Simulation summary

Q: What does DFT (r2SCAN) give for an O atom (bonded to 3 Ga; 3.55 Å from the defect) at interstitial H (charge -1; as H on metal; nearest metals Ga at 1.5 Å, Ga at 3.3 Å, Zn at 3.3 Å, Ga at 3.3 Å and Ga at 3.4 Å) in non-crystalline Ga-Zn oxide of metal composition Ga:Zn = 2:1 (remark: such values missed their lab check; a learned potential made the glass; usually not the lowest form at this charge; includes a lasting rearrangement of the glass; the sign means little, as η is near 1)?
A: The C_Q(¹⁷O) is 4.77 MHz and the quadrupolar asymmetry is 0.91.

Task: estimate the r²SCAN+rVV10 result for polar orthorhombic (Pca21) ZrO₂ with Sc on 6.25% of the cation sites and Cl on 3.12% of the anion sites (stress-free, one quasi-random Zr30Sc2O62Cl2 cell).
Answer: volume per cation 34.39 Å3 and mean displacement of the anions along the polar axis from the cubic fluorite positions 0.300 angstrom

Task: estimate the hybrid DFT (HSE06) result for a Si vacancy near the interface of SiO2 on Si0.75Ge0.25(110) strained to Si (2.6 Å into the Si0.75Ge0.25 from interface 2, at a site bonded to 2 Ge + 2 Si) (remark: one site in one model).
Answer: total spin magnetisation in charge state 0 0.00 μ_B and R_min(Ge-Ge) across the vacancy (charge 0) 3.07 angstrom

Q: What does DD-r²SCAN give for vanadium on the boron site in cubic boron nitride (net spin 0 μB at charge +2 and 1 μB at charge +1)?
A: The generalised configuration coordinate offset ΔQ between the +2 and +1 charge states is 0.56 amu^½ Å and the maximum atomic displacement between charge states +2 and +1 is 0.05 angstrom.

Task: estimate the DD-RSH-CAM result for a boron interstitial defect in luzonite-type Ga₀.₇₅Al₀.₂₅As (an ordered alloy) (remark: a lower state may be missing; this method missed its lab check).
Answer: transition level (-1/+1) above Ev 1.24 eV and transition level (-1/+1) below Ec 0.66 eV

Task: estimate the hybrid DFT (HSE06) result for an O vacancy decorated with NH near the interface of amorphous Al₂O₃ on amorphous InGaZnO₄ (6.4 Å into the amorphous InGaZnO4 from interface 1) (remark: one site in one model; shallow levels aren't counted; the passivant doesn't stay bonded at the defect; the defect moves or rebonds away from this site; includes a wider rearrangement of the stack; a more oxidized form may be more stable; its depth differs with its charge).
Answer: most stable defect charge state with the Fermi energy at the amorphous InGaZnO₄ valence-band edge 6 e

Q: What does r²SCAN on HSE06 geometries give for a complex of molybdenum on the indium site and gallium on the indium site in bixbyite indium(III) oxide (charge +2, spin 1/2, on the In site with 6 O at a mean 2.19 Å and the In site with 6 O at a mean 2.19 Å, about C1 symmetry, nucleus: Mo with 6 O at 1.82 to 2.21 Å, part of the defect and with the most spin)?
A: The site spin magnetisation (Voronoi-cell integration) is 0.801 electrons.

Q: What does B2GP-PLYP-D3(BJ)//ωB97X-D3(BJ) give for the gas-phase dissociative electron attachment e⁻ + Hf(NMe2)3(OAc) → Hf(NMe2)3⁻ + OAc (remark: not checked against measurements)?
A: The thermochemical reaction threshold ΔE(0 K) is 5.74 eV.

Task: estimate the DFT (r2SCAN) result for Hf₀.₅Zr₀.₅O₂ (polar orthorhombic, No. 29) doped with Mg and Nb on 6.25% and 12.5% of the cation sites respectively (stress-free, one quasi-random Hf13Zr13Nb4Mg2O64 cell, uniform polarization reversal with the polar and spacer layers swapping roles) (remark: the same calculation in r2SCAN+rVV10 missed its lab check; real films switch at far lower fields).
Answer: intrinsic Ec from the steepest slope of the path (forward) 7.1 MV/cm and intrinsic coercive field from max. dE/dP along the path, backward switching 7.7 MV/cm

Q: What does TASK on r²SCAN geometries give for C_B-doped cubic BN (F-43m) at 1.56% B-site occupancy (1.3×10^21 cm^-3) (periodic array of neutral dopants, at the undoped r2SCAN lattice, site symmetry 3m, no spin-orbit coupling) (remark: not checked against measurements)?
A: The calculated mean height above the valence band edge of the majority-spin impurity band in the forbidden gap is 3.56 eV, the calculated lower edge of the majority-spin in-gap impurity band relative to the VBM is 3.36 eV, the calculated energy above Ev of the top of the majority-spin impurity band in the band gap is 3.64 eV, the occupation of the spin-up (majority) impurity band in the bandgap is 100 %, the weight of the majority-spin in-gap impurity states on the C site is 45 % and the contribution of the atoms neighboring C to the majority-spin in-gap impurity band is 32 %.

Task: estimate the B3LYP-D4/C-PCM result for the first TS of Ta-O cleavage (Ta₂O₅ cluster model TaO(OH)₂-OTaO(OH)₂, etching species F⁻, aqueous) (2 further explicit waters, etchant at 1 mol/L, a path on which the metal first binds the new group; at this point: Ta-F forms).
Answer: Ta–O_LG distance (LG: leaving group) 1.884 angstrom, abs(ν_imag) 74 cm-1, incipient Ta–F bond length 2.915 angstrom and angle between the forming bond and the leaving-group bond 76 degrees

Q: What does optB86b-vdW on r²SCAN geometries give for Pt migration by the interstitial mechanism in HfB2 (P6/mmm) (remark: not checked against measurements)?
A: The in-plane migration barrier, (001) plane is 4.51 eV, the upper-bound activation energy for migration in three dimensions is 4.76 eV, the ΔE (true interstitial − most stable form, on a host atom's site) is 4.14 eV and the direct interstitial hopping barrier (no intermediate substitutional configuration) is 0.36 eV.

Task: estimate the hybrid DFT (HSE06) result for cerium on the titanium site in tetragonal BTO (remark: the perfect host is probably unstable at 0 K; this charge state isn't settled).
Answer: distance between Ce and its nearest neighbor O in the +1 charge state 2.14 angstrom, displacement of Ce from the lattice site in charge state +1 0.09 angstrom, distance between Ce and its nearest neighbor O in the 0 charge state 2.15 angstrom and displacement of Ce from the lattice site in charge state 0 0.09 angstrom

Task: estimate the rev-vdW-DF2 result for the band of the wag of NH2 bonded to Hf and Si (the 2nd highest in wavenumber of 3 such; one mode per cell) at the reacting site before the step N-H* + N-HfCl3* → (N)2HfCl2* + HCl (earlier: HfCl4 binds at N-H and loses Cl as HCl) on (0001)-oriented β-Si₃N₄ with 6.0 NH₂ and 6.0 NH surface species per nm² (1.5 nm² cell) (remark: such values missed their lab check in r2SCAN+rVV10).
Answer: harmonic vibrational frequency 889 cm-1

Task: estimate the DFT (r2SCAN) result for a Zn atom (bonded to 4 O; 3.51 Å from the defect) at interstitial H (charge -1; as H on metal; nearest metals Zn at 1.6 Å, Zn at 1.7 Å, In at 2.8 Å, Zn at 2.8 Å and Zn at 3.3 Å) in non-crystalline In-Zn oxide of metal composition In:Zn = 1:2 (remark: not checked against measurements; a learned potential made the glass; usually not the lowest form at this charge; without the cell's charged background, about 0.2 eV higher per unit of positive charge; with the core hole its sign may differ).
Answer: Zn 1s BE shift (initial state only) vs. mean Zn BE of the defect-free film -0.18 eV and initial-state Zn 1s core-level shift (CLS) from the same atom's binding energy in the pristine structure -0.07 eV

Task: estimate the PBE0-D3(BJ)/SMD//B3LYP-D4 with 12 explicit outer waters result for the formation of [Zr(C₆H₈N₃O₂)(OH)₃(H₂O)] from [Zr(OH)₄(H₂O)₂] and C₆H₉N₃O₂ in aqueous solution with release of 2 H₂O (ligand, in any protonation state: L-histidinate) (remark: not checked against measurements, and ωB97M-V/SMD's mean absolute error on binding constants is 2.5 log units).
Answer: base-10 logarithm of the equilibrium constant at 25 °C 3.2